Task: estimate the r²SCAN result for a pair made of an Al substitutional on Ga and a N self-interstitial in wurtzite gallium nitride (charge +3, C3v symmetry, local vibrational mode: the 2nd highest of 6, 2-fold degenerate) (remark: may lie within the host's longitudinal optical band).
Answer: KE(N)/KE(mode) for N at 1.86 Å from defect Al (maximum over 3 such atoms) 0.19, fractional contribution to the mode's kinetic energy from the 2nd largest contributor of 3 nitrogen atoms 1.86 Å from the defect's aluminum 0.19, kinetic energy distribution (KED) fraction for the Al atom in the defect 0.19 and proportion of the vibrational mode's kinetic energy carried by an N neighbour 1.86 Å away from the Al of the defect (3rd greatest share of 3 such neighbours) 0.19